Calculated properties

Task: estimate the the study of a defect (r2SCAN+rVV10, against HSE06's band edges) result for a H_i center in Hf6CCl12 (R-3).
Answer: ΔE_f of the defect at midgap under optimal growth conditions for its formation 0.94 eV

Q: What does r2SCAN give for NaGe2N3 (Cmc21)?
A: The hydrogenic donor ionization energy E_D is 52.57 meV, the effective Bohr radius of a hydrogenic donor is 15.0 angstrom and the effective static dielectric constant seen by a point charge is 9.1.